DFT results

| formula | case | method | remark | result |
|---|---|---|---|---|
| bare Cu(111) surface | N atom (bonded to 2 C and Si, and to Cu of the surface; one of 2 alike) of intact adsorbed SiMe2(NMe2)2, 1.14 nm⁻² coverage | r2SCAN ΔSCF on r2SCAN+rVV10 geometries | not checked against measurements | initial-state part of the N 1s shift (relative to N bonded to 2 C and Si in gaseous SiMe2(NMe2)2, after adding the adsorbate-free surface's work function) 2.83 eV |
| B at the coincidence interface of Ru(0001) with Al-terminated α-Al2O3(0001) | energetically preferred interstitial site, solute coverage of one atom per 0.76 nm², surface unit cells matched 3:1, relative rotation 30°, -1.6% and -1.6% strain on Al₂O₃ | r2SCAN | not checked against measurements; an idealized interface, with no sites tried inside the Al2O3; the cell's two interfaces act on each other across the thin layer; a lower structure may exist | segregation energy from interstitial solution in bulk ruthenium (negative when the solute is bound) -0.22 eV |